Computed values

| Formula | Space group | Case | Functional | Remark | Result |
|---|---|---|---|---|---|
| Ba2Pt3CuSn4 intermetallic | P-4m2, #115 | - | HSEsol | - | theoretical band gap 0.00 eV |
| CoIrO8Sb2 | P-1, #2 | - | DFT-r2SCAN | - | volume 11.2 Å³ per atom |
| ZnB2C8N8 (zinc tetracyanidoborate) | P-3m1, #164 | - | rev-vdW-DF2 | - | energy of formation 0.19 eV per atom |
| Pb2Se3 | C2/c | on the lattice of Pb2Te3 | DFT-PBEsol | - | mean distance to the nearest neighbour 2.673 Å; mean distance from the Se site to its 6 nearest neighbours 3.314 Å |
| AgC6F5 ((pentafluorophenyl)silver(I)) | Cmcm, #63 | - | optPBE-vdW | - | hole mass (harmonic mean over directions) 1.075 m_e |
| GaO | P41212 | - | HLE17 | - | theoretical band gap 4.36 eV |
| Pd12AuSn3 intermetallic | P4/mmm, #123 | +2% [001] uniaxial strain | DFT-r2SCAN | - | volume 16.0 Å³ per atom |
| Sr8Ir4CoCu3 intermetallic | R3m, #160 | - | rVV10 | doubtful: it includes the strain energy of another functional's geometry | energy of formation -0.18 eV per atom |